compound  space group  case  method  remark  result
15R-SiC  -  Pt substitutional on Si (Pt_Si) (site 4 of 5), on 1 of 35 sublattice sites  r²SCAN+D3(BJ)-ATM  -  total spin magnetic moment of the cell 2 μB; largest atomic spin magnetic moment 0.436 μB
chalcopyrite AgInTe₂  -  Co substitutional on Ag (Co_Ag), on 1 of 8 sublattice sites  DFT (r2SCAN)  doubtful: the run may have ended in a false, metastable or unconverged electronic or spin state  total spin magnetic moment of the cell 2.074 μB
stannite Cu2CdSiTe4  I-42m  Hf substituting for Cd, 1 in 4  DFT (r2SCAN)  doubtful  total spin magnetic moment of the cell 0.155 μB; largest atomic spin magnetic moment 0.093 μB
Cu2ZnSnS4  I-4  Mo substituting for Sn, 1 in 5  r²SCAN+rVV10  -  total spin magnetic moment of the cell 2 μB; largest atomic spin magnetic moment 1.298 μB
LuScS₂Br₂  -  Te substitutional on Br (Te_Br) (next to 2 Lu) in a sheet, on 1 of 12 sublattice sites  DFT (r2SCAN)  -  total spin magnetic moment of the cell 1 μB; largest atomic spin magnetic moment 0.621 μB
Ba₃Ta₂O₈  R3̄m, rhombohedral  W substitutional on Ta (W_Ta), on 1 of 4 sublattice sites  r²SCAN+D3(BJ)  -  total spin magnetic moment of the cell 1 μB; largest atomic spin magnetic moment 0.412 μB
RbPt₂S₃  R3̄m, rhombohedral  Co substitutional on Pt (Co_Pt) (6-fold site), on 1 of 8 sublattice sites  DFT (PBEsol)  -  total spin magnetic moment of the cell 1 μB; largest atomic spin magnetic moment 0.526 μB
wurtzite MgTe  -  Y substitutional on Mg (Y_Mg), on 1 of 24 sublattice sites  DFT (r2SCAN)  doubtful: the moment doesn't fit the electron count, so bands are partly filled on this k-mesh  total spin magnetic moment of the cell 0.875 μB; largest atomic spin magnetic moment 0.377 μB
SnGeO₃  P2₁/c, monoclinic  Sb substitutional on Ge (Sb_Ge), on 1 of 8 sublattice sites  HLE16  doubtful  total spin magnetic moment of the cell 0.996 μB
Mg₃Zn₅S₅Te₃  P3m1, trigonal  neutral O interstitial defect (Oᵢ), simulation box of 48 atoms  DFT (PBEsol)  doubtful  total spin magnetic moment of the cell 0.375 μB; largest atomic spin magnetic moment 0.055 μB
ZnAl₂O₄ spinel  Fd3̄m, cubic  Nb substitutional on Al (Nb_Al), on 1 of 8 sublattice sites  PBEsol+SOC  -  total spin magnetic moment of the cell 1.996 μB; largest atomic spin magnetic moment 1.386 μB; magnitude of the largest atomic orbital magnetic moment 0.109 μB
SrCaMnO₄  I4mm, tetragonal  neutral Ca on the Mn site (Ca_Mn), simulation box of 28 atoms  TM  -  total spin magnetic moment of the cell 1 μB; largest atomic spin magnetic moment 2.548 μB